Calculated properties

reaction Cu(P(CH3)3)Cp(g) + 1/2 CH3CH2OH(g) → Cu(s) + CpH(g) + P(CH3)3(g) + 1/2 CH3CHO(g) by optB88-vdW//rev-vdW-DF2 (remark: this method missed its lab check, putting depositions too far uphill) -> electronic contribution to the reaction energy 0.04 eV, reaction Gibbs energy at 200 °C with all gaseous species at partial pressures of 1 bar -0.72 eV, reaction Gibbs energy at 300 °C with all gaseous species at partial pressures of 1 bar -0.85 eV, reaction Gibbs energy at 400 °C with all gaseous species at partial pressures of 1 bar -0.98 eV